Computed values

compound  functional  remark  Eb of the adatom relative to the free atom (negative = bound) [eV]
a single Rh adatom on Rh(111) with a quarter monolayer of S  r²SCAN+rVV10  this method missed its lab check on metal adatoms; the program warned about an electronic state; the slab's magnetism may be an artefact; the added element's arrangement is assumed  -4.811
hydrogen adatom on aluminum (110)  r²SCAN+rVV10  not checked against measurements  -2.465
single Mo adatom on the Cu(111) surface whose outermost layer is one-quarter Co  RPBE  the same calculation in r2SCAN+rVV10 missed its lab check on metal adatoms; functionals disagree on its spin; the added element's arrangement is assumed  -2.877
iron adatom on ruthenium (101̄0)  r²SCAN+rVV10  this method missed its lab check on metal adatoms; the slab's magnetism may be an artefact  -4.773
Pd/Pd(2 ML)/W(110) (single adatom, pseudomorphic film)  r²SCAN+rVV10  this method missed its lab check on metal adatoms; the added element's arrangement is assumed  -3.484
single hydrogen adatom on a bare InAs(110) surface  PBEsol  not checked against measurements  -1.808
a single Mo adatom on Pt(111) under 3% of biaxial tension  r²SCAN+rVV10  this method missed its lab check on metal adatoms; the slab's magnetism may be an artefact  -5.088
Pd/Pd(2 ML)/Mo(110) (single adatom, pseudomorphic film)  r²SCAN+rVV10  this method missed its lab check on metal adatoms; the adatom is partly embedded, or the surface buckles under it; probably depends on the cell's size; the added element's arrangement is assumed  -3.474
isolated Fe adatom on the clean (010) surface of NiSi (space group Pnma, shortest axis b)  RPBE  the same calculation in r2SCAN+rVV10 missed its lab check on metal adatoms; probably depends on the cell's size; functionals disagree on its spin; the thin slab distorts; the surface is metastable, as it has a lower form  -4.229
Ru/Co(0001) (single Ru adatom, 0.25 ML I)  r²SCAN+rVV10  this method missed its lab check on metal adatoms; the added element's arrangement is assumed  -5.065
Ag adatom on Ag(110)  PBEsol  the same calculation in r2SCAN+rVV10 missed its lab check on metal adatoms  -2.824
a single Fe adatom on Au(111)  r²SCAN+rVV10  this method missed its lab check on metal adatoms  -3.127
gold adatom on nickel (100)  RPBE  the same calculation in r2SCAN+rVV10 missed its lab check on metal adatoms  -2.833
single Mn adatom on bare CoSi2(111), ending in a Si-Co-Si trilayer  r²SCAN+rVV10  this method missed its lab check on metal adatoms  -4.554
single tantalum adatom on a bare MgO(100) surface  HSE06+D3(BJ)//r²SCAN+rVV10  the same calculation in r2SCAN+rVV10 missed its lab check on metal adatoms; functionals disagree on its spin  -2.092
single adatom of In on a one-layer-thick MoTe₂ sheet  r²SCAN+rVV10  this method missed its lab check on metal adatoms  -1.314
one Ga atom adsorbed on Si(111) with each topmost Si atom capped by a single H  r²SCAN+rVV10  this method missed its lab check on metal adatoms; may depend on the cell and k-mesh  -0.820
a single Zr adatom on Ta(110)  RPBE  the same calculation in r2SCAN+rVV10 missed its lab check on metal adatoms  -5.358
Ir/1T-SnS₂ monolayer (single adatom)  HSE06+D3(BJ)//r²SCAN+rVV10  the same calculation in r2SCAN+rVV10 missed its lab check on metal adatoms  -5.410
W/1T-HfSe₂ monolayer (single adatom)  r²SCAN+rVV10  this method missed its lab check on metal adatoms  -4.053
Al/1T-ZrS₂ monolayer (single adatom)  rev-vdW-DF2  the same calculation in r2SCAN+rVV10 missed its lab check on metal adatoms  -2.817
titanium adatom on osmium (0001)  r²SCAN+rVV10  this method missed its lab check on metal adatoms  -6.041
single nitrogen adatom on a bare TaC(100) surface  r²SCAN+rVV10  not checked against measurements  -5.096